Simulation summary

ordered LaBr2.5Cl0.5 (Pm) by GGA-PBE (remark: doubtful: it includes the strain energy of another functional's geometry) => ΔE_mix vs. P63/m LaCl3 and P63/m LaBr3 3.360 meV per atom